DFT results

According to DFT-PBEsol, BaCa₂Si₂Sr (Pmn2₁, no. 31) (remark: doubtful: the gap is so narrow that the bands may be inverted) has a hole mass (harmonic mean over directions) of 0.264 m_e.
At the DFT-r2SCAN level, Br₂MgSr (R3̄m, no. 166) shows a hole mass (harmonic mean over directions) of 0.408 m_e.
At the DFT-PBEsol level, Ba2H2BrCl3 (Pm) (remark: doubtful) shows a hole mass (harmonic mean over directions) of 1.419 m_e.
At the DFT-PBEsol level, CaPbSr₂Te₄ (P2/m, no. 10) (remark: doubtful) shows a hole mass (harmonic mean over directions) of 0.605 m_e.
At the DFT-PBEsol level, Li₅GaO₄ (pentalithium gallate) (P2/m, no. 10) (remark: doubtful) shows a hole mass (harmonic mean over directions) of 1.385 m_e.
According to DFT (LDA), CGePt₂Ti₂ (R3m, no. 160) has a hole mass (harmonic mean over directions) of 0.547 m_e.
At the rVV10 level, BiGaS₆Sb₂ (R3m, no. 160) shows a hole mass (harmonic mean over directions) of 0.635 m_e.
According to DFT-r2SCAN, Ag2MgI4 (P-42m) has a hole mass (harmonic mean over directions) of 0.720 m_e.